| formula | system | theory | remark | ¹¹⁵In NMR quadrupolar coupling parameter C_Q [MHz] | η_Q |
|---|---|---|---|---|---|
| amorphous phase of In-Ga-Zn-O with 10:1:1 cation stoichiometry | In atom (bonded to 5 O at 2.08 to 2.33 Å), quenched structure 1, no defects | r2SCAN | such values missed their lab check, which had only other elements; a learned potential made the glass | 350 | 0.35 |